Calculated properties

Task: estimate the DFT-PBEsol result for Ba2BiTaO6 (C2/m).
Answer: total-energy difference E − E_Fm-3m -25.48 meV per atom

Task: estimate the hybrid DFT (HSE06) result for Ni2CuSn (Pmmn) (remark: doubtful: it includes the strain energy of another functional's geometry).
Answer: total-energy difference E − E_Fm-3m 2.86 meV per atom

Task: estimate the RPA@PBEsol result for Fe3Zn (I4/mmm) (remark: doubtful: it includes the strain energy of another functional's geometry).
Answer: total-energy difference E − E_Fm-3m -1.23 meV per atom

Q: What does MS2 give for VCu3 (Pmmn) (remark: doubtful: it includes the strain energy of another functional's geometry)?
A: The total-energy difference E − E_Fm-3m is -3.16 meV per atom.